Simulation summary

r²SCAN on HSE06 geometries run on ZnO, Te(O) center, charge +1, spin 1/2, about C1 symmetry, nucleus: Te with 4 Zn at 2.51 to 2.64 Å, part of the defect and with the most spin finished: N↑ − N↓ in the atom's Voronoi cell = 0.460 electrons
r²SCAN on HSE06 geometries run on 4H-SiC, P(Si)–Sc(Si) complex, 4H polytype, charge +1, spin 1/2, on the quasi-cubic site of Si and the quasi-cubic site of Si, about C1 symmetry, nucleus: Sc with 5 C at 2.09 to 2.93 Å, part of the defect, 2.15 Å from the atom with the most spin finished: N↑ − N↓ in the atom's Voronoi cell = 0.106 electrons
PBEsol on HSE06 geometries run on HfZrO4 in Pc, Mg on Hf's site next to W on Hf's site, polar orthorhombic phase, Hf and Zr in alternate (001) planes, charge -2, spin 1, about C1 symmetry, nucleus: Zr with 7 O at 2.03 to 2.26 Å, 3.4 Å from the atom with the most spin finished: N↑ − N↓ in the atom's Voronoi cell = 0.012 electrons
DD-PBE0 on HSE06 geometries run on monoclinic HfO2 in P21/c, Nb on Hf's site next to S on O's site, charge 0, spin 1/2, on the O site with 3 Hf at a mean 2.08 Å, about C1 symmetry, nucleus: Nb with 6 O at 2.09 to 2.23 Å and 1 S at 2.31 Å, part of the defect and with the most spin finished: N↑ − N↓ in the atom's Voronoi cell = 0.744 electrons
DFT-HSE06 run on m-ZrO₂, Nb(Zr)–Sr(Zr) complex, charge -2, spin 1/2, about C1 symmetry, nucleus: Nb with 7 O at 1.94 to 2.29 Å, part of the defect and with the most spin finished: N↑ − N↓ in the atom's Voronoi cell = 0.750 electrons, s contribution to the site's PAW-sphere spin magnetisation = 0.005 electrons, Np↑ − Np↓ in the atom's PAW sphere = 0.006 electrons, d-orbital spin population in the atom's PAW sphere = 0.731 electrons
DFT-HSE06 run on zinc-blende Si₀.₅Ge₀.₅, Re(Si) center, an ordered alloy, charge 0, spin 1/2, about D2d symmetry, nucleus: Si with 4 Ge at 2.40 Å, 7.86 Å from the atom with the most spin, mean of 8 alike finished: N↑ − N↓ in the atom's Voronoi cell = 0.001 electrons
DFT-HSE06 run on theta-Al₂O₃, Hf(Al)–Mg(Al) complex, charge -1, spin 1/2, on the Al site with 6 O at a mean 1.93 Å and the Al site with 6 O at a mean 1.93 Å, about C1 symmetry, nucleus: Hf with 6 O at 2.05 to 2.26 Å, part of the defect and with the most spin finished: N↑ − N↓ in the atom's Voronoi cell = 0.416 electrons, s contribution to the site's PAW-sphere spin magnetisation = 0.008 electrons, Np↑ − Np↓ in the atom's PAW sphere = 0.006 electrons, d-orbital spin population in the atom's PAW sphere = 0.326 electrons
DFT-HSE06 run on Si, Pt(Si)–Liᵢ complex, charge -1, spin 1, about Cs symmetry, nucleus: Si with 1 Pt at 2.35 Å, 3 Si at 2.35 to 2.40 Å and 1 Li at 2.69 Å, 2.35 Å from the atom with the most spin, mean of 2 alike (remark: the ground state is unsure; sensitive to the k-mesh) finished: N↑ − N↓ in the atom's Voronoi cell = 0.203 electrons, s contribution to the site's PAW-sphere spin magnetisation = 0.018 electrons, Np↑ − Np↓ in the atom's PAW sphere = 0.060 electrons, d-orbital spin population in the atom's PAW sphere = 0.005 electrons
DFT-HSE06 run on sinoite (Si₂N₂O), Cr(Si) center, charge +1, spin 1/2, about C1 symmetry, nucleus: Si with 1 O at 1.61 Å and 3 N at 1.71 to 1.77 Å, 3.02 Å from the atom with the most spin finished: N↑ − N↓ in the atom's Voronoi cell = 0.008 electrons, s contribution to the site's PAW-sphere spin magnetisation = 0.003 electrons, Np↑ − Np↓ in the atom's PAW sphere = 0.006 electrons, d-orbital spin population in the atom's PAW sphere = 0.001 electrons
DD-PBE0 on HSE06 geometries run on Ge, Hg(Ge) center, at the measured lattice, charge -1, spin 1/2, about Cs symmetry, nucleus: Ge with 4 Ge at 2.44 to 2.46 Å, 6.23 Å from the atom with the most spin, mean of 2 alike (remark: probably depends on the cell's size; sensitive to the k-mesh) finished: N↑ − N↓ in the atom's Voronoi cell = 0.028 electrons
PBEsol on HSE06 geometries run on GaAs, Tiᵢ center, charge +2, spin 1, about C3v symmetry, nucleus: Ga with 4 As at 2.38 to 2.56 Å and 1 Ti at 2.66 Å, 2.66 Å from the atom with the most spin, mean of 3 alike finished: N↑ − N↓ in the atom's Voronoi cell = 0.036 electrons
r²SCAN on HSE06 geometries run on AlN, Mo(Al) center, charge +2, spin 1/2, about Cs symmetry, nucleus: Mo with 4 N at 1.88 to 1.95 Å, part of the defect and with the most spin finished: N↑ − N↓ in the atom's Voronoi cell = 0.749 electrons
r²SCAN on HSE06 geometries run on cubic diamond (C), Ga(C) center, charge +1, spin 1, about C3v symmetry, nucleus: C with 4 C at 1.53 to 1.54 Å, 2.35 Å from the atom with the most spin, mean of 6 alike (remark: probably depends on the cell's size) finished: N↑ − N↓ in the atom's Voronoi cell = 0.034 electrons
r²SCAN on HSE06 geometries run on alpha-quartz GeO₂ in P3₁21, no. 152, N(O)–Y(Ge) complex, charge +1, spin 1/2, about C1 symmetry, nucleus: N with 1 O at 1.33 Å, 1 Ge at 1.89 Å and 1 Y at 2.37 Å, part of the defect and with the most spin (remark: a lower, rearranged state exists) finished: N↑ − N↓ in the atom's Voronoi cell = 0.680 electrons
PBEsol on HSE06 geometries run on zircon-type HfSiO₄, Ni(Hf) center, charge -2, spin 1, about C2v symmetry, nucleus: Ni with 6 O at 2.07 to 2.20 Å, part of the defect and with the most spin finished: N↑ − N↓ in the atom's Voronoi cell = 1.655 electrons
r²SCAN on HSE06 geometries run on A-La₂O₃, N(O)–N(O) complex, charge -1, spin 1/2, on the O site with 6 La at a mean 2.73 Å and the O site with 4 La at a mean 2.39 Å, about Cs symmetry, nucleus: La with 6 O at 2.37 to 2.76 Å and 1 N at 2.75 Å, 2.75 Å from the atom with the most spin (remark: this charge is never the stable one) finished: N↑ − N↓ in the atom's Voronoi cell = -0.003 electrons
DD-PBE0 on HSE06 geometries run on low quartz (SiO₂), Sn(Si)–Cuᵢ complex, charge 0, spin 1/2, about C1 symmetry, nucleus: Sn with 4 O at 1.96 to 2.11 Å, part of the defect and with the most spin (remark: this charge is never the stable one) finished: N↑ − N↓ in the atom's Voronoi cell = 0.479 electrons
PBEsol on HSE06 geometries run on beta-Si₃N₄ in P6₃/m, no. 176, Nb(Si) center, charge 0, spin 1/2, about Cs symmetry, nucleus: Si with 4 N at 1.70 to 1.73 Å, 3.2 Å from the atom with the most spin finished: N↑ − N↓ in the atom's Voronoi cell = 0.008 electrons
DD-PBE0 on HSE06 geometries run on rutile SnO₂, Ta(Sn)–Zn(Sn) complex, charge 0, spin 1/2, about Cs symmetry, nucleus: Sn with 6 O at 2.05 to 2.08 Å, 4.8 Å from the atom with the most spin, mean of 2 alike finished: N↑ − N↓ in the atom's Voronoi cell = 0.000 electrons
DFT-HSE06 run on rutile TiO₂ in P4₂/mnm, no. 136, Mn(Ti) center, charge -2, spin 5/2, about D2h symmetry, nucleus: Ti with 6 O at 1.87 to 1.99 Å, 3.56 Å from the atom with the most spin, mean of 4 alike finished: N↑ − N↓ in the atom's Voronoi cell = 0.029 electrons, Np↑ − Np↓ in the atom's PAW sphere = 0.001 electrons, d-orbital spin population in the atom's PAW sphere = 0.029 electrons
DFT-HSE06 run on C-type Y₂O₃, Zr(Y)–Vac(O) complex, charge 0, spin 1/2, on the Y site with 6 O at a mean 2.28 Å, about C1 symmetry, nucleus: Y with 5 O at 2.23 to 2.32 Å, 4.3 Å from the atom with the most spin finished: N↑ − N↓ in the atom's Voronoi cell = 0.084 electrons, s contribution to the site's PAW-sphere spin magnetisation = 0.007 electrons, Np↑ − Np↓ in the atom's PAW sphere = 0.018 electrons, d-orbital spin population in the atom's PAW sphere = 0.028 electrons, f component of the site's PAW-sphere spin magnetisation = 0.001 electrons